Ni6WNb (No. 25) | r2SCAN+rVV10 | adhesion energy per unit area on Ru(0001) calculated with r2SCAN+rVV10 4.79 J/m^2 | r2SCAN+rVV10 wetting ratio with Ru(0001) 0.743